intermetallic Rh₄CuAl₅ (P4/mmm, #123), Ru_Rh (site 2 of 2), on 1 of 16 sublattice sites
functional: GGA-PBEsol
electronic DOS in a window of about ±0.4 eV centered on the Fermi energy: 0.238 states/eV per atom

CrPd₂O₆ (chromium palladium oxide) (C2/m, #12), sheet, 2-layer slab
functional: rVV10
work function Φ: 7.34 eV